Formula; Space group; Case; Theory; Remark; Result
Ba2CuO2At; Pmmn; -; r2SCAN+rVV10; -; "density 5.36 g/cm³; energy above competing phases 27 meV/atom"
Mg2Hf5Sn3B6; R3m; -; r²SCAN; -; volume 15.6 Å³/atom
In1 Na1 O2; R-3m; -; r²SCAN; -; magnetic moment 0.00 μB/atom
fourfold vacancy in polar HfO2 at Δμ(O) = −2 eV; -; -; VASP (PBEsol, Makov-Payne); -; "depth of the first electron 1.94 eV; relaxation energy of the first electron 1.15 eV; optical depth of the first electron 3.09 eV; binding energy 0.000 eV"
Bi2 Cl1 Lu1 O4; P4/mmm; -; HSE; -; computed band gap 2.48 eV
NdCoAl4; Pmma; -; r²SCAN; 4f moments left out; magnetic moment 0.00 μB/atom
Pd(100)|NiO|MgO; -; -; VASP (PBE+U); -; "work function 3.33 eV; ordering energy 42.4 meV; film's stress -10.8 N/m; work of separation 0.760 J/m²"
Ac1 H1 Rb1 Sb1; P4/nmm; -; r2SCAN+rVV10; -; "density 5.60 g/cm³; cohesive energy 3.22 eV/atom; states at Fermi level 0.092 per eV per atom"
Cl6 Li2 Ti1; C2/m; (1 1 -2) slab; r2SCAN+rVV10; -; surface energy 0.19 J/m2
Au15 Ca4 Pb4 Rh1; R3m; -; r²SCAN; the magnetic order is undecided; "largest atomic moment 0.23 μB; magnetisation 0.01 T; size of the spin polarisation at Fermi level 5 %; lead of parallel spins over the best other order 3 meV per magnetic atom"
rock-salt BaO; Fm-3m; -; r2SCAN+rVV10; -; volume 21.0 Å³/atom
ZrRuSb; F-43m; -; r2SCAN+rVV10; -; volume 20.8 Å³/atom
Cl5 Cs3 I1 Sc1; P21/m; -; r2SCAN+rVV10; -; formation energy -2.33 eV/atom
Bi1 Cl6 Lu1; R-3; (10-11) slab, against: GaAs; r2SCAN+rVV10; -; "ionisation energy by the slab's functional 7.27 eV; electron affinity by the slab's functional 3.27 eV"
LaIr3Ga2; P6/mmm; -; r²SCAN; -; "density 13.40 g/cm³; cohesive energy 5.91 eV/atom; states at Fermi level 0.56 per eV per atom"
Be2 La1 Ni2; I4/mmm; -; r²SCAN; -; formation energy -0.16 eV/atom
Ba2 Mo1 Na1 O6; R3m; -; r2SCAN+U; the magnetic order is undecided; "largest atomic moment 0.32 μB; magnetisation 0.08 T; size of the spin polarisation at Fermi level 100 %; lead of parallel spins over the best other order 1 meV per magnetic atom"
H6 Os1 Sr2; Fm-3m; -; r²SCAN; -; magnetic moment 0.00 μB/atom
S1 Se2 Zr1; P21/m; -; r2SCAN+rVV10; -; formation energy -1.33 eV/atom
Ac3 Li2 Rh7; R-3m; -; r²SCAN; -; "density 10.51 g/cm³; cohesive energy 4.79 eV/atom; states at Fermi level 0.70 per eV per atom"
Sc1 Si1 V1; P4/nmm; (0 0 1) slab; r²SCAN; -; work function 2.79 eV
Li2 P2 Sr3; R-3m; -; BEEF-vdW; -; volume 27.5 Å³/atom
Na3ScBr6; P21/c; -; r2SCAN with spin-orbit coupling, ΔSCF scaled to measurement; -; energy of Bi³⁺'s A band in absorption 3.20 eV
copper–zirconium alloy (Zr content: 0.105%, grain size: 120 nm, boundary type: Σ5(310)); -; -; GGA-PBE; -; "activation energy of the metal in the covered boundary 1.36 eV; segregation energy -1.80 eV"